Computed values

Compound; Symmetry; System; Functional; Result
AlCrO3; P321; -; r2SCAN+U; "largest atomic magnetic moment 2.40 μB; spontaneous magnetization 0.00 T; energy gain of the FM state over the most stable alternative spin configuration -150.9 meV per magnetic atom"
ZnInSbPo; R3m; -; r2SCAN+rVV10; incompressibility 40 GPa
NaFe3Pd2O9; R-3c; -; r2SCAN+U; "E(trial's own order) − E(lowest order found, collinear or not) 16.3 meV per magnetic atom; stabilisation energy of non-collinear magnetic order at fixed crystal structure 20.6 meV per magnetic atom; angle between the nearest non-collinear spins 120 deg; noncollinear stabilization energy relative to the most stable collinear configuration 16.3 meV per magnetic atom; E(lowest coplanar or collinear) − E(noncoplanar) 0.0 meV per magnetic atom; stabilization energy of the lowest collinear or noncollinear state relative to the ferromagnet 253 meV per magnetic atom"
Ti5Si2O; Immm; -; r²SCAN; volume per atom 14.1 Å^3/atom
Nd2V3O10; I4/mmm; -; r²SCAN; volume per atom 11.9 Å^3/atom
MnGaO2(BO3); P21/c; -; r2SCAN+U; ΔH_f -2.17 eV atom⁻¹
Th2IrCd; Fm-3m; -; r²SCAN; net magnetic moment μ 0.00 μ_B/atom
Y2GaP3; P2/m; spin polarization neglected; r2SCAN+rVV10; volume per atom 22.1 Å^3/atom
ScW2N5; C2/c; -; r²SCAN; net magnetic moment μ 0.00 μ_B/atom
CuCrO4; Cmcm; -; r²SCAN; "largest atomic magnetic moment 0.68 μB; spontaneous magnetization 0.00 T; energy gain of the FM state over the most stable alternative spin configuration -6 meV per magnetic atom"
Mn9Fe; P4/mmm; -; r²SCAN; volume per atom 14.2 Å^3/atom
Nb2RuRh4Pt; I4/mmm; (100) facet; r²SCAN; electron work function 4.23 eV